r²SCAN+U with the RPA's correction predicts that a neutral O vacancy in Mg2WO6 in C2/c has a RPA-corrected vacancy formation energy of the most electronegative element of -0.23 eV. r²SCAN with the RPA's correction predicts that a neutral Al monovacancy in B33 AlZr has a RPA-corrected vacancy formation energy of the most electronegative element of 2.90 eV. r²SCAN with the RPA's correction predicts that a neutral C vacancy in Hf3TaC4 in Pm-3m has a RPA-corrected vacancy formation energy of the most electronegative element of 1.12 eV. r²SCAN with the RPA's correction predicts that a neutral Si monovacancy in CaF2-type cobalt disilicide has a RPA-corrected vacancy formation energy of the most electronegative element of 1.97 eV. r²SCAN with the RPA's correction predicts that a neutral Si monovacancy in NiCo₃Si₄ in R3, rhombohedral has a RPA-corrected vacancy formation energy of the most electronegative element of 0.43 eV.